Simulation summary

Rb3AgAu3 in Cmcm, orthorhombic; r²SCAN; net magnetic moment: 0.00 μB per atom
BAs in P42/mnm, tetragonal; r²SCAN; net magnetic moment: 0.00 μB per atom
BiNiO3 in Pnma, orthorhombic; r2SCAN+U; energy above competing phases: -10 meV/atom
CaPd3P in Aea2, orthorhombic; r²SCAN; net magnetic moment: 0.00 μB per atom